Calculated properties

| Formula | System | Functional | Remark | Result |
|---|---|---|---|---|
| Si3≡Si• dangling bond near the HfO$_{2}$/Si(001) interface | 0.7 Å into the Si from interface 2, the lower (001) face of Si against HfO2, total charge 0, reaction: Si-F + H2O → Si-OH + HF | HISS | one path at one site in one model; an end point may not be fully relaxed; the path dips below its start; not checked against measurements | energy of the reaction's starting structure, taking the isolated uncharged passivated site plus H$_{2}$O in vacuum as zero -0.60 eV |
| an As dangling bond (backed by two Ga and one Al) near the interface of Al2O3 on As-terminated GaAs(001) | 1.0 Å into the GaAs from interface 2, the lower As-terminated (001) face of GaAs against Al2O3, total charge 0, reaction: As-H + H2O → As-OH + H2 | DFT (r2SCAN) | one path at one site in one model; not checked against measurements | energy of the reaction's starting structure, taking the isolated uncharged passivated site plus H$_{2}$O in vacuum as zero -0.09 eV; final-state energy E$_{FS}$ measured from the neutral passivated site and gas-phase H$_{2}$O at infinite separation -0.31 eV |